{"compound": "Fe2NiPt", "space_group": "Pmmm", "method": "r2SCAN", "E_form [eV atom⁻¹]": -0.22}
{"compound": "PdZn2", "space_group": "Cmcm", "method": "r2SCAN", "average partial charge on palladium by Bader partitioning [e]": -0.61, "average partial charge on zinc by Bader partitioning [e]": 0.30}
{"compound": "C4H10Cl4NbS2", "space_group": "P21", "method": "HSE06", "largest sphere-integrated Nb moment magnitude [Bohr magnetons]": 0.58}
{"compound": "LaNbRh2Sb2", "space_group": "Pmn21", "method": "r2SCAN", "La-site V_zz [×10²¹ V/m²]": -6.45, "La quadrupolar asymmetry parameter η_Q": 0.80, "abs(C_Q) for La [MHz]": 32.1, "highest-frequency La NQR line [MHz]": 6.42, "Nb-site V_zz [×10²¹ V/m²]": 1.79, "Nb quadrupolar asymmetry parameter η_Q": 0.68}
{"compound": "RhS4SnZn", "space_group": "Imma", "method": "r2SCAN", "volume per atom [Å^3/atom]": 19.6}
{"compound": "RhZn3Zr2", "space_group": "R-3m", "method": "r2SCAN", "remark": "metallic, and in good metals electrons carry most of the heat", "B/G ratio": 2.25, "compressional wave velocity [km s⁻¹]": 5.13, "shear-wave speed c_s [km s⁻¹]": 2.71, "average elastic wave velocity v_m [km s⁻¹]": 3.03, "Debye temp. [K]": 356, "minimum lattice thermal conductivity κ_min [W/(m K)]": 0.91}
{"compound": "AsCsF3I", "space_group": "C2/m", "method": "r2SCAN", "E_form [eV atom⁻¹]": -2.16}
{"compound": "Ge3Rh4SnY2", "space_group": "P-4m2", "method": "r2SCAN", "reflectivity for light of wavelength 450 nm [%]": 43, "reflectivity for light of wavelength 550 nm [%]": 49, "reflectivity for light of wavelength 633 nm [%]": 58, "reflectivity for light of wavelength 650 nm [%]": 58}